Simulation summary

BiAsAl2O6 in Pm was studied in PBE+D3(BJ) (remark: doubtful: it includes the strain energy of another functional's geometry), where its excess enthalpy over a mechanical mixture of R3m BiAlO3 and R3m AsAlO3 equals 13.46 meV atom⁻¹.